First-principles data

Within an optimally tuned hybrid with spin-orbit coupling, elpasolite InLiK₂F₆ is found to have a calculated energy gap of 10.90 eV.